Computed values

[Sb(C2H4NO2)(OH)3]− in water, seesaw, singlet, ligand bound by 1 amine N; ligand, in any protonation state: glycinate; ωB97M-V/SMD//B3LYP-D4 with no outer waters; HOMO energy: -8.940 eV; lowest virtual orbital energy εL (possibly a diffuse state): 1.018 eV; solvation energy from a continuum solvent model: -325.8 kJ/mol; dipole moment μ about the centre of mass: 15.23 D
antipolar orthorhombic (Pbca) ZrO2 with Gd on 3.12% of the cation sites and Nb on 3.12% of the cation sites, stress-free, one quasi-random Zr30GdNbO64 cell; DFT-r2SCAN (remark: not checked against measurements); shortest axis of the pseudocubic unit cell: 5.052 Å; median of the three pseudocubic lattice parameters: 5.105 Å; longest pseudocubic lattice parameter: 5.274 Å
amorphous Si3N4 functionalized with NH2 (4.3/nm²) and NH (4.3/nm²), etch step (*N)3SiF + HF(g) → (*N)2SiF2 + *NH (HF breaking the Si-N back bond), at the Si atom initially bonded to one F (1.60 Å) and three N (1.73, 1.76, 1.78 Å), 1.78 Å bond cleaved, 1.16 nm² surface cell; HSE06-D3(BJ)//r2SCAN+rVV10 (remark: not checked against measurements; one patch of a glass that a learned potential made; one site of one small amorphous model; the surface is metastable, as it has a lower form); E_ads = E(surface + reactant) − E(surface) − E(reactant): -0.76 eV
Ba2NaO (No. 67), r2SCAN-relaxed structure, a < c < b; PBEsol + Boltzmann transport with a constant mean free path (remark: not checked against measurements; without dispersion, so weakly bound layers or chains may lie too far apart); three-axis-averaged transverse orbital Δρ/ρ(0) at Bℓ = 100 T nm (ℓ the mean free path): 2.2 %; three-axis-averaged transverse orbital Δρ/ρ(0) at Bℓ = 1000 T nm (ℓ the mean free path): 44 %; orbital Δρ/ρ (B ∥ I, three-axis average, Bℓ = 100 T nm): 0.99 %; orbital Δρ/ρ (B ∥ I, three-axis average, Bℓ = 1000 T nm): 18 %